Computed values

Crystal, Case, Method, net dipole moment [D]
gaseous Co(SiCl3)(CO), name: carbonyl(trichlorosilyl)cobalt, ωB97M-V without VV10//ωB97X-D3(BJ), 6.44
gaseous In(OEt), name: ethoxoindium, ωB97M-V without VV10//ωB97X-D3(BJ), 1.60